Task: estimate the r2SCAN on HSE06 geometries result for S on the O site (SO) in monoclinic HfO2 [P21/c] (charge +3, spin 1/2, on the O site with 3 Hf at a mean 2.08 Å, about C1 symmetry, nucleus: S with 2 O at 1.70 to 1.98 Å and 3 Hf at 2.49 to 2.84 Å, part of the defect and with the most spin) (remark: this charge is never the stable one; the isotropic part lacks core polarization).
Answer: isotropic ³³S hyperfine constant 237 MHz and ³³S anisotropic hf interaction constant b (A_parallel = a_iso + 2b) 49.4 MHz

Task: estimate the DD-PBE0 on HSE06 geometries result for S on Si's site next to interstitial Cl in diamond cubic Si [Fd-3m] (charge 0, spin 1/2, about Cs symmetry, nucleus: S with 2 Si at 2.18 Å, part of the defect, 3.28 Å from the atom with the most spin) (remark: the isotropic part lacks core polarization).
Answer: isotropic ³³S hyperfine constant 21.4 MHz and ³³S anisotropic hf interaction constant b (A_parallel = a_iso + 2b) 1.02 MHz